Formula  Symmetry  Method  Result
monoclinic PbTl$_2$Rb$_2$Br$_6$  C2/m  r2SCAN+rVV10  E$_{hull}$ 48 meV/atom; cohesive energy per atom 2.99 eV/atom; density 4.93 g cm⁻³; SOC-corrected formation energy -1.267 eV/atom
Ca2Bi  P4/nmm  hybrid DFT (HSE06)  largest unsigned sphere-projected magnetic moment among calcium sites 0.22 μB
trigonal TcKF$_6$  P312  DFT (r2SCAN)  shortest Tc–F distance 1.88 angstrom; shortest K–F distance 2.65 angstrom
monoclinic Mo$_4$W$_5$Ta$_4$  C2/m  DFT (r2SCAN)  Im ε$_{inter}$ at ħω = 0.5 eV 69; Im ε$_{inter}$ at ħω = 0.75 eV 42; Im ε$_{inter}$ at ħω = 1 eV 36; Im ε$_{inter}$ at ħω = 1.25 eV 35; Im ε$_{inter}$ at ħω = 1.5 eV 30; Im ε$_{inter}$ at ħω = 2 eV 24
triclinic C$_{10}$H$_{13}$NO$_5$Rh  P-1  r2SCAN+rVV10  calculated minimum vertical gap between the valence and conduction bands 2.36 eV
tetragonal HfAg$_2$F$_6$  P4$_2$/mnm  DFT (r2SCAN)  atomic volume 17 Å³/atom
Li2MoOF5  Cm  r2SCAN+U  magnitude of e²qQ/h at the Mo site 0.844 MHz; max. NQR freq. (Mo) 0.231 MHz; electric field gradient V$_{zz}$ at O -3.90 ×10²¹ V/m²; η$_Q$(O) 0.07; magnitude of e²qQ/h at the O site 2.41 MHz; max. NQR freq. (O) 0.724 MHz
orthorhombic MgCa$_2$  Cmcm  DFT (r2SCAN)  ħω_p 3.78 eV; rms band velocity at the Fermi level 4.77 ×10⁵ m/s; resistivity–mean free path product (ρλ) 18.0 ×10⁻¹⁶ Ω m²; plasma frequency along the direction where it is lowest 3.66 eV; Drude plasma energy (maximum over directions) 3.85 eV; ρλ product along the best axis 17.1 ×10⁻¹⁶ Ω m²